Simulation summary

We ran TASK on r2SCAN geometries on crystalline Si3Ge (P-4m2) with 1.9×10²⁰ cm⁻³ of C impurities at 1.56% Ge-site occupancy (ordered alloy, periodic array of neutral dopants, at the undoped r2SCAN lattice, no spin-orbit coupling) (remark: not checked against measurements) and found that its number of itinerant carriers in the host bands per dopant is 0.00.
We ran DD-PBE0 on HSE06 geometries on the O-Y pair (O_N–Y_Al) in 2H-aluminium nitride (charge 0, spin 1/2, about C1 symmetry, nucleus: O with 3 Al at 1.83 to 2.01 Å and 1 Y at 2.22 Å, part of the defect, 2.01 Å from the atom with the most spin) (remark: this charge is never the stable one) and found that its a_iso(¹⁷O) is -91.0 MHz, its uniaxial hyperfine constant b of the oxygen-17 nucleus (A∥ = a + 2b) is -8.02 MHz, its nuclear quadrupole coupling constant of ¹⁷O is 2.64 MHz and its site spin magnetisation (Voronoi-cell integration) is 0.080 electrons.